DFT results

We ran LAK on r2SCAN geometries on an O atom (neighbours Ga at 1.89 Å (which has 4 O), In at 2.08 Å (6 O), In at 2.12 Å (6 O); 3.74 Å from the defect) at interstitial H (charge -1; as H on metal; nearest metals Ga at 1.9 Å, Ga at 2.0 Å, In at 2.0 Å, Zn at 2.6 Å and In at 3.3 Å) in amorphous In-Ga-Zn oxide (In:Ga:Zn = 2:3:1) (remark: such values missed their lab check; a learned potential made the glass; usually not the lowest form at this charge) and found that its ¹⁷O C_Q is 4.09 MHz and its quadrupolar asymmetry parameter ηQ is 0.51. We ran HSE06 on r2SCAN geometries on an O atom (bonded to 2 In and 2 Zn; 2.81 Å from the defect) at an O vacancy (charge +2; the missing O was bonded to 3 Zn; nearest metals Zn at 2.1 Å, Zn at 2.2 Å, Zn at 2.8 Å, Zn at 2.8 Å and Zn at 3.2 Å) in amorphous In-Zn oxide (In:Zn = 1:2) (remark: such values missed their lab check; a learned potential made the glass) and found that its ¹⁷O C_Q is 5.37 MHz. When an O atom (bonded to 1 Ga and 3 Zn at 1.86 to 2.06 Å) in amorphous In-Ga-Zn-O (In:Ga:Zn = 3:1:1) (sample 5, generated by quenching, no defect introduced) is calculated with r2SCAN with semicore states (remark: such values missed their lab check; a learned potential made the glass), the ¹⁷O C_Q is -2.96 MHz. We ran HSE06 on r2SCAN geometries on an O atom (bonded to 1 Ga and 3 Zn; 3.50 Å from the defect) at interstitial H (charge -1; as a hydroxyl; nearest metals Zn at 2.2 Å, Zn at 2.3 Å, Zn at 2.3 Å, Zn at 2.4 Å and Zn at 2.5 Å) in amorphous GaZnO_x (Ga/Zn = 1/5) (remark: such values missed their lab check; a learned potential made the glass; it may ionize in a larger cell; metals trap two of the electrons, and in HSE06 such forms are almost never as stable as charge +1) and found that its ¹⁷O C_Q is -2.43 MHz. When an O atom (bonded to 2 Ga and 1 Zn; 2.64 Å from the defect) at an O vacancy (charge +2; the missing O was bonded to 2 Ga and 1 Zn; nearest metals Zn at 2.4 Å, Ga at 2.5 Å, Ga at 2.8 Å, Ga at 2.9 Å and Zn at 3.3 Å) in amorphous GaZnO_x (Ga/Zn = 2/1) is calculated with r2SCAN (remark: such values missed their lab check; a learned potential made the glass; the sign means little, as η is near 1), the ¹⁷O C_Q is 4.77 MHz and the quadrupolar asymmetry parameter ηQ is 0.92. When an O atom (bonded to 2 In and 1 Ga; 2.80 Å from the defect) at an O vacancy holding one H (charge -1; as H on metal; the missing O was bonded to 1 In and 2 Ga; nearest metals Ga at 1.3 Å, Ga at 1.8 Å, In at 2.4 Å, Ga at 3.1 Å and Ga at 3.6 Å) in amorphous In-Ga oxide (In:Ga = 1:5) is calculated with LAK on r2SCAN geometries (remark: such values missed their lab check; a learned potential made the glass; the structure isn't a minimum in HSE06; it may ionize in a larger cell; metals trap two of the electrons, and in HSE06 such forms are almost never as stable as charge +1), the ¹⁷O C_Q is 5.57 MHz. When an O atom (bonded to 2 In and 2 Zn at 1.90 to 2.42 Å) in amorphous In-Ga-Zn-O (In:Ga:Zn = 3:2:1) (sample 7, generated by quenching, no defect introduced) is calculated with LAK on r2SCAN geometries (remark: such values missed their lab check; a learned potential made the glass; the sign means little, as η is near 1), the ¹⁷O C_Q is 2.22 MHz. When an O atom (bonded to 3 In and 1 Zn; 3.00 Å from the defect) at an O vacancy (charge +2; the missing O was bonded to 1 In, 1 Ga and 2 Zn; nearest metals Ga at 2.1 Å, Zn at 2.4 Å, In at 2.6 Å, Zn at 2.8 Å and In at 3.1 Å) in amorphous In-Ga-Zn-O (In:Ga:Zn = 2:1:2) is calculated with HSE06 on r2SCAN geometries (remark: such values missed their lab check; a learned potential made the glass; includes a lasting rearrangement of the glass), the ¹⁷O C_Q is 4.04 MHz. When an O atom (bonded to 2 In and 1 Ga; 2.78 Å from the defect) at an O vacancy (charge 0; the missing O was bonded to 1 In and 2 Ga; nearest metals In at 1.3 Å, Ga at 1.6 Å, In at 3.5 Å, Ga at 3.5 Å and Ga at 3.5 Å) in amorphous In-Ga oxide (In:Ga = 1:1) is calculated with LAK on r2SCAN geometries (remark: such values missed their lab check; a learned potential made the glass; includes a lasting rearrangement of the glass), the ¹⁷O C_Q is 4.88 MHz. We ran HSE06 on r2SCAN geometries on an O atom (bonded to 2 Ga and 1 Zn; 2.77 Å from the defect) at an O vacancy holding one H (charge +1; as H on metal; the missing O was bonded to 2 Ga and 2 Zn; nearest metals Zn at 1.8 Å, Ga at 1.9 Å, Ga at 2.4 Å, Zn at 2.4 Å and Ga at 3.5 Å) in amorphous In-Ga-Zn-O (In:Ga:Zn = 1:3:6) (remark: such values missed their lab check; a learned potential made the glass) and found that its ¹⁷O C_Q is 3.88 MHz. We ran r2SCAN with semicore states on an O atom (bonded to 2 In and 2 Zn at 1.97 to 2.25 Å) in amorphous In-Zn oxide (In:Zn = 1:1) (defect-free, quenched sample 6) (remark: such values missed their lab check; a learned potential made the glass) and found that its ¹⁷O C_Q is -1.48 MHz. When an O atom (bonded to 3 In and 1 Ga; 3.40 Å from the defect) at interstitial H (charge +1; as a hydroxyl; nearest metals In at 2.5 Å, In at 2.7 Å, In at 2.9 Å, In at 3.2 Å and In at 3.3 Å) in amorphous InGaO_x (In/Ga = 3/1) is calculated with LAK on r2SCAN geometries (remark: such values missed their lab check; a learned potential made the glass), the ¹⁷O C_Q is 3.17 MHz. We ran LAK on r2SCAN geometries on an O atom (bonded to 1 In and 2 Zn; 3.11 Å from the defect) at interstitial H (charge -1; as H on metal; nearest metals Zn at 1.7 Å, Zn at 1.8 Å, Zn at 1.9 Å, Ga at 3.5 Å and In at 3.5 Å) in amorphous In-Ga-Zn oxide (In:Ga:Zn = 2:1:3) (remark: such values missed their lab check; a learned potential made the glass; usually not the lowest form at this charge; includes a lasting rearrangement of the glass) and found that its ¹⁷O C_Q is 4.01 MHz. We ran r2SCAN on an O atom (bonded to 3 In; 3.27 Å from the defect) at interstitial H (charge +1; as a hydroxyl; nearest metals In at 2.4 Å, In at 2.6 Å, Zn at 2.8 Å, In at 2.8 Å and In at 2.8 Å) in amorphous InZnO_x (In/Zn = 5/1) (remark: such values missed their lab check; a learned potential made the glass) and found that its ¹⁷O C_Q is 4.13 MHz and its quadrupolar asymmetry parameter ηQ is 0.59. When an O atom (bonded to 4 In at 2.09 to 2.30 Å) in amorphous InGaO_x (In/Ga = 2/1) (sample 6, generated by quenching, no defect introduced) is calculated with LAK on r2SCAN geometries (remark: such values missed their lab check; a learned potential made the glass), the ¹⁷O C_Q is 2.84 MHz. When an O atom (bonded to 1 In, 1 Ga and 2 Zn; 3.79 Å from the defect) at interstitial H (charge +1; as a hydroxyl; nearest metals Ga at 2.4 Å, Ga at 2.5 Å, Ga at 2.5 Å, Zn at 2.6 Å and In at 3.1 Å) in amorphous In-Ga-Zn-O (In:Ga:Zn = 1:3:2) is calculated with HSE06 on r2SCAN geometries (remark: such values missed their lab check; a learned potential made the glass), the ¹⁷O C_Q is -1.87 MHz. We ran r2SCAN on an O atom (bonded to 2 In, 1 Ga and 1 Zn; 2.55 Å from the defect) at an O vacancy (charge +2; the missing O was bonded to 4 In; nearest metals In at 2.0 Å, In at 2.6 Å, In at 2.6 Å, In at 2.7 Å and In at 3.6 Å) in amorphous In-Ga-Zn-O (In:Ga:Zn = 4:1:1) (remark: such values missed their lab check; a learned potential made the glass; includes a lasting rearrangement of the glass) and found that its ¹⁷O C_Q is -1.72 MHz and its quadrupolar asymmetry parameter ηQ is 0.76. When an O atom (bonded to 3 In and 1 Zn; 2.78 Å from the defect) at interstitial H (charge +1; as a hydroxyl; nearest metals Ga at 2.4 Å, Ga at 2.6 Å, In at 2.8 Å, In at 3.1 Å and Zn at 3.3 Å) in amorphous InGaZnO4 of low density (5.24 g/cm³) is calculated with HSE06 on r2SCAN geometries (remark: such values missed their lab check; a learned potential made the glass; includes a lasting rearrangement of the glass; the sign means little, as η is near 1), the ¹⁷O C_Q is 2.97 MHz. When an O atom (bonded to 4 Zn at 1.94 to 2.05 Å) in amorphous InZnO_x (In/Zn = 1/5) (sample 4, generated by quenching, no defect introduced) is calculated with r2SCAN with semicore states (remark: such values missed their lab check; a learned potential made the glass), the ¹⁷O C_Q is 4.28 MHz. When an O atom (bonded to 1 In and 3 Zn; 3.00 Å from the defect) at an O vacancy holding one H (charge +1; as H on metal; the missing O was bonded to 4 Zn; nearest metals Zn at 1.9 Å, Zn at 1.9 Å, Zn at 1.9 Å, Zn at 2.2 Å and Ga at 3.4 Å) in amorphous In-Ga-Zn-O (In:Ga:Zn = 5:1:6) is calculated with LAK on r2SCAN geometries (remark: such values missed their lab check; a learned potential made the glass), the ¹⁷O C_Q is 1.66 MHz. When an O atom (bonded to 4 In at 2.12 to 2.55 Å) in amorphous InZnO_x (In/Zn = 2/1) (sample 6, generated by quenching, no defect introduced) is calculated with LAK on r2SCAN geometries (remark: such values missed their lab check; a learned potential made the glass), the ¹⁷O C_Q is 1.81 MHz. When an O atom (bonded to 1 In and 2 Ga; 2.95 Å from the defect) at an O vacancy holding one H (charge -1; as H on metal; the missing O was bonded to 1 In, 2 Ga and 1 Zn; nearest metals Ga at 1.7 Å, Zn at 2.1 Å, In at 2.3 Å, Ga at 2.6 Å and Ga at 3.4 Å) in amorphous In-Ga-Zn-O (In:Ga:Zn = 1:4:1) is calculated with r2SCAN (remark: such values missed their lab check; a learned potential made the glass; metals trap two of the electrons, and in HSE06 such forms are almost never as stable as charge +1; includes a lasting rearrangement of the glass), the ¹⁷O C_Q is 6.14 MHz and the quadrupolar asymmetry parameter ηQ is 0.48. When an O atom (bonded to 3 In at 2.07 to 2.17 Å) in amorphous In-Ga-Zn-O (In:Ga:Zn = 10:1:1) (sample 7, generated by quenching, no defect introduced) is calculated with r2SCAN with semicore states (remark: such values missed their lab check; a learned potential made the glass), the ¹⁷O C_Q is 5.33 MHz. We ran LAK on r2SCAN geometries on an O atom (bonded to 2 Ga and 2 Zn; 3.27 Å from the defect) at an O vacancy (charge 0; the missing O was bonded to 2 Ga and 1 Zn; nearest metals Zn at 1.5 Å, Ga at 1.9 Å, Ga at 2.4 Å, Zn at 3.2 Å and Zn at 3.4 Å) in amorphous GaZnO_x (Ga/Zn = 1/2) (remark: such values missed their lab check; a learned potential made the glass) and found that its ¹⁷O C_Q is 2.94 MHz.